Calculations on Mn2Pd5Sb [Pbam] with r²SCAN yield a sizes of spin moments (with spin-orbit coupling, Mn) of 4.26 μB.